Calculated properties

PBEsol run on TaTiSi (I4/mmm), with the lattice vectors of ZrTiSi finished: electronic DOS in a window of about ±0.2 eV centered on the Fermi energy = 0.675 states/eV per atom, basal-plane Drude plasma energy ħω_p = 4.244 eV, ρ × λ (directional average) = 13.75 10⁻¹⁶ Ω m², (ρλ)_ab = 11.06 10⁻¹⁶ Ω m², ρλ figure of merit for c-axis transport = 26.80 10⁻¹⁶ Ω m²